| formula | space group | system | theory | remark | result |
|---|---|---|---|---|---|
| single Nb adatom at a densely packed step edge of Cu(100) | - | - | r2SCAN+rVV10 | the adatom is metastable, as it's lower once it enters or rearranges the surface; functionals disagree on its spin | distance to the closest Cu atom at the foot of the step 2.55 Å; q$_{Bader}$ at the step foot 0.77 e; absolute Hirshfeld spin moment at the foot of the step 2.12 Bohr magnetons |
| W$_{5}$Si$_{3}$ (pentatungsten trisilicide) | I4/mcm | W$_{5}$Si$_{3}$ prototype, [100] tensile loading, all other stresses zero | r2SCAN | - | transverse strain perpendicular to the loading direction and to [010] at 15% tensile strain -3.3 %; transverse strain perpendicular to the loading direction and to [010] at 17.5% tensile strain -3.7 %; transverse strain perpendicular to the loading direction and to [010] at 20% tensile strain -4.0 %; transverse strain perpendicular to the loading direction and to [010] at 22.5% tensile strain -4.3 %; transverse strain perpendicular to the loading direction and to [010] at 25% tensile strain -4.4 % |
| monoclinic hafnium(IV) oxide | P2$_{1}$/c | nearest-neighbor $\mathrm{Cu_{i}}$–$\mathrm{Mg_{Hf}}$ pair, charge +2, spin 1/2, about C1 symmetry, nucleus: Hf with 7 O at 2.06 to 2.18 Å, 2.17 Å from the atom with the most spin | HSE06 | hardly checked against measurements for such a metal; the isotropic part lacks core polarization | ¹⁷⁷Hf A-tensor eigenvalue of smallest magnitude -16.2 MHz; principal component of A(¹⁷⁷Hf) with the second-largest magnitude -17.0 MHz; ¹⁷⁷Hf A-tensor eigenvalue of largest magnitude -18.8 MHz |
| theta-Al2O3 | C2/m | Hf on Al's site next to a vacancy of Al, charge 0, spin 1, on the Al site with 4 O at a mean 1.77 Å and the Al site with 4 O at a mean 1.77 Å, about Cs symmetry, nucleus: Al with 4 O at 1.75 to 1.79 Å, 3.19 Å from the atom with the most spin, mean of 2 alike | HSE06 | the ground state is unsure; the isotropic part lacks core polarization | ²⁷Al Fermi contact coupling A$_{iso}$ -1.76 MHz; axial part b of the aluminum-27 hyperfine interaction (A∥ = A$_{iso}$ + 2b) 0.31 MHz |
| (101)-oriented alpha-cristobalite SiO$_{2}$ with a silanol number of 4.9 OH/nm2 (all single silanols) | - | reaction O-SiH3* + HCOOH → O-SiH2(O2CH)* + H2 (co-reactant's ligand exchange; following O-H* + SiH3(NiPr2) → O-SiH3* + HNiPr2; the grafted Si is bonded to one O of the surface), cell area 1.63 nm² | transition-state theory on RPBE//r2SCAN+rVV10 | r2SCAN+rVV10 missed its lab check on barriers | log_10 r for barrier crossing from the gas phase (r in s⁻¹ per unoccupied site, p = 1 Torr, T = 100 °C) -15.1; log_10 r for barrier crossing from the gas phase (r in s⁻¹ per unoccupied site, p = 1 Torr, T = 200 °C) -11.9; log_10 r for barrier crossing from the gas phase (r in s⁻¹ per unoccupied site, p = 1 Torr, T = 300 °C) -9.8; log_10 r for barrier crossing from the gas phase (r in s⁻¹ per unoccupied site, p = 1 Torr, T = 400 °C) -8.3; base-10 log of the elementary-step rate constant, in s⁻¹, from the adsorbed initial state at 100 °C -7.3; base-10 log of the elementary-step rate constant, in s⁻¹, from the adsorbed initial state at 200 °C -3.4 |
| rutile TiO2 | P42/mnm | Fe on Ti's site, net spin 4 μB at charge 0 and 5 μB at charge -1 | HISS | a lower electronic state was found; depends on the cell's size; the host also self-traps holes; such values missed their lab check | E$_{opt}$ (vertical), hole photoionization to the valence band from charge 0 2.15 eV |
| bare TiN(100) | - | reaction AlCl3 → AlCl2* + Cl* (dissociative adsorption), 1.16 nm² cell | r2SCAN+rVV10 | - | zero-point correction to E$_{TS}$, with the separated reactants as the zero of energy 0.02 eV; ZPE contribution to the overall reaction energy, from the separated reactants to the product 0.02 eV |
| an Al vacancy near the interface of Si3N4 on the polar faces of Al0.25Ga0.75N | - | 1.4 Å into the Al0.25Ga0.75N from interface 2, the N face, (000-1), of Al0.25Ga0.75N against Si3N4, at a site bonded to 4 N | TASK | one site in one model; includes a wider rearrangement of the stack; not converged with the cell's size; the same calculation in HSE06 missed its lab check | -1/-2 CTL relative to the Al$_{0.25}$Ga$_{0.75}$N VBM 0.82 eV; -2/-3 CTL relative to the Al$_{0.25}$Ga$_{0.75}$N VBM 1.88 eV |
| cleavage of SiH$_{3}$CH$_{3}$* into SiH$_{2}$CH$_{3}$* + H* on a TaSi$_{2}$(10-12) slab terminated by Si and pre-covered by 7.9 CH$_{3}$ per nm² | - | supercell area of 1.53 nm² | harmonic transition-state theory on r2SCAN+rVV10//rev-vdW-DF2 | the same calculation in rev-vdW-DF2 missed its lab check on clean surfaces' barriers; the layer has a lower arrangement that the search missed; the surface itself rearranges; counts from the reactant's rearranged layer; the top may be too high, as its layer is in a higher form than the reactant's; only an estimate, as no saddle converged | log10 of the reactive sticking coefficient at 300 °C, neglecting site blocking by the layer -5.2 |
| amorphous ternary oxide containing gallium and zinc in a mole ratio of 2 to 1 | - | Ga atom (neighbours O at 1.78, 1.87, 1.87 and 1.94 Å; nearest metal Zn at 2.83 Å; 1.91 Å from the defect) at an O vacancy (charge +2; the missing O was bonded to 3 Ga; nearest metals Ga at 1.7 Å, Ga at 1.9 Å, Ga at 2.5 Å, Ga at 3.3 Å and Zn at 3.3 Å) | r2SCAN ΔSCF | not checked against measurements; a learned potential made the glass; includes a lasting rearrangement of the glass; without the cell's charged background, about 0.2 eV higher per unit of positive charge | Ga 2p core-level binding energy shift relative to the Ga average in the defect-free film 0.29 eV |
| pristine Ta(110) surface | - | reaction Et* + H* → C2H6 (ligand's removal by adsorbed hydrogen; following C2H6 → Et* + H*), 1.23 nm² supercell | rev-vdW-DF2//r2SCAN+rVV10 | not checked against measurements | forward activation energy 1.79 eV; reverse barrier from the adsorbed products 0.62 eV |
| the reaction Ni(CH2CHCH2)(Cp)* → Ni(CH2CHCH2)* + (Cp)* on Ni/Si-terminated NiSi(111) precovered with 7.8 Ni per nm² | - | 1.16 nm² cell | optB88-vdW//rev-vdW-DF2 | the same calculation in rev-vdW-DF2 missed its lab check on clean surfaces' barriers; only an estimate, as no saddle converged | apparent activation energy relative to the gas-phase reactant -3.46 eV |